Compound  Symmetry  Case  Method  Remark  Electron effective mass [electron masses]
GeSi3O8  C2  -  DFT-PBEsol  -  0.60
Y3Au3Sb4  I-43d  +1.2% biaxial strain in the (001) plane  DFT-PBEsol  -  0.26
Sn2S3Se  Cm, no. 8  +1.2% biaxial strain in the (100) plane  PBE+D3(BJ)  doubtful  0.34
PbSnO2  -  sheet, +0.5% uniaxial strain in its plane, at right angles to a shortest lattice vector  DFT-PBE  -  0.51
Mo4S4SeTe3  Pm, no. 6  -  r2SCAN+D3(BJ)  doubtful  0.71
GeSi2  P3m1, no. 156  +2% uniaxial strain along [0001]  DFT (LDA)  -  0.27
HgMg2SeTe2  P3m1, no. 156  -  DFT-PBEsol  -  0.06
Pb2SnTiO6  R3m, no. 160  -  LAK  -  1.10
SnPbSTe  Pmn21, no. 31  -  SCAN  -  0.22
TlGaSeTe  P4/mbm, no. 127  -  DFT-PBE  -  0.40
SnPbSSe  Pm, no. 6  -2.25% uniaxial strain along [010]  TPSS  -  0.18
Ga2Al2SnO8  C2/m  +3% uniaxial strain along [001]  DFT-PBE  -  0.31
TiRuO3  Cc, no. 9  -  DFT-r2SCAN  -  1.41
GeSi2N4  P21/m, no. 11  -  GFN1-xTB (tight binding)  -  0.98
NaBiO2  C2/m, no. 12  -  DFT-PBE  -  0.51
Pb4SSeTe2  Pm  -  rSCAN  -  0.17
YSc2In2N5  Cm, no. 8  +1% biaxial strain in the (001) plane  r2SCAN+rVV10  -  0.49
Li9P2N  R-3m, no. 166  +3% biaxial strain in the (10-10) plane  GLLB-SC  doubtful  0.45
As2S3  C2/m  on the lattice of As2Se3  revPBE+D3(BJ)  -  0.19
AgP2  P21/c, no. 14  +2% biaxial strain in the (001) plane  DFT-PBEsol  doubtful  0.35
Y3CdAlS7  P63, no. 173  -  DFT-PBEsol  -  0.55
Ba2HfPbO6  P4/mmm, no. 123  -  DFT (LDA)  -  0.21
Bi2ScAlO6  P4/mmm, no. 123  -  DFT-PBEsol  -  0.16
ScInN2  P4/nmm, no. 129  -  DFT-PBEsol  -  0.31
Sr2TiHfO6  P4/mmm, no. 123  -  DFT-PBEsol  doubtful  0.64
HfGe2SiO8  Cmmm, no. 65  +1.2% uniaxial strain along [010]  DFT-PBE  -  0.33
SbI3Cl8  P-1, no. 2  +1% uniaxial strain along [100]  optB88-vdW  doubtful  2.23
Ga2AlAs3  Imm2, no. 44  -  rSCAN  -  0.08
HfSiO4  P-421m, no. 113  at 2.5 GPa  DFT-PBEsol  -  1.57
Mg2AsCl  P3m1, no. 156  -  DFT-PBE  -  0.19
brannerite-type ThTi2O6  -  +1% uniaxial strain along [001]  DFT-PBEsol  doubtful  1.67
ScCu2InO4  C2/m, no. 12  -  DFT-PBEsol  -  0.52